{"compound": "bare Ru(0001)", "system": "reaction Ru(PhEt)(Et-chd) → Ru(PhEt)* + Et-chd* (Ru(PhEt)(Et-chd) = (1-ethyl-1,4-cyclohexadiene)(ethylbenzene)ruthenium), 1.01 nm² cell", "method": "rev-vdW-DF2//r2SCAN+rVV10", "remark": "not checked against measurements", "reaction energy (from the separated reactants to the adsorbed products) [eV]": -4.20}
{"compound": "bare Mo(110)", "system": "reaction MoO2Cl2 → MoO2Cl* + Cl* at a full inhibitor layer of butylamine (bound by BuNH2 → C4H10N* + ½ H2; 5.9 per nm²), less one molecule per cell,, 1.54 nm² cell", "method": "optB88-vdW//r2SCAN+rVV10", "remark": "not checked against measurements; the inhibitors move aside, over an unknown barrier", "reaction energy (from the separated reactants to the adsorbed products) [eV]": -3.48}
{"compound": "methylated a-SiO2 (SiOCH model) with 2.8 Si-CH3 and 1.4 OH per nm²", "system": "reaction O-H* + SiH2(NEt2)2 → O-SiH2(NEt2)* + HNEt2 (SiH2(NEt2)2 = bis(diethylamino)silane) at a full inhibitor layer of (dimethylamino)trimethylsilane (bound by SiMe3(NMe2) + H* → SiC3H9* + C2H7N; 0.7 per nm²), 1.45 nm² surface unit cell", "method": "optB88-vdW//r2SCAN+rVV10", "remark": "not checked against measurements; one patch of a glass that a learned potential made; the slab may have a lower form", "reaction energy (from the separated reactants to the separated products) [eV]": -0.52}